Calculated properties

DFT (PBEsol) gives the band of the bend of OH bonded to Si (mixed with the Si-O stretch of OH bonded to Si; the lower in wavenumber of 2 such; 2 modes per cell) at the reacting site after the step O-H* + SiMe3Cl → O-SiMe3* + HCl on amorphous SiO2 with 4.1 OH per nm² (1.5 nm² cell) (remark: not checked against measurements; one small patch, and a learned potential made the glass; the product may have lower forms; rough, from few k-points) a sum of the two in-plane components of the infrared intensity per cell of 690 km/mol.